LiBC (lithium borocarbide) [P-6m2], no spin
functional: DFT (r2SCAN)
atomic volume: 7.7 A^3/atom

InSb2Se(211) surface [P4/mmm]
functional: r2SCAN+rVV10
surface energy γ: 0.42 J m⁻²

Hf2Ba3O7(001) surface [I4/mmm]
functional: the study of adsorption in HSE06+D4 (starting from r2SCAN's structures)
H2O adsorption energy (HSE06+D4): -0.97 eV
NH3 adsorption energy (HSE06+D4): -0.67 eV
E_ads(H2O) − E_ads(NH3) (HSE06+D4): -0.30 eV

Bi23YGe2O40 [P1]
functional: r2SCANh
calculated band gap with SOC: 3.36 eV
crystal density: 8.98 g/cm^3
E_hull (compound itself excluded from the hull): 12 meV atom⁻¹

Ga2SiS [I-42d]
functional: r2SCAN+rVV10
atomic volume: 21.3 A^3/atom

IrNi3Ho2 [R-3m]
functional: DFT (r2SCAN)
remark: 4f moments left out
magnetic moment per atom: 0.00 μB/atom

Cu3YCa [Cmcm]
functional: DFT (r2SCAN)
magnetic moment per atom: 0.00 μB/atom

SnHgAg2SeS3 [P1]
functional: r2SCAN+rVV10
calculated smallest direct gap: 0.51 eV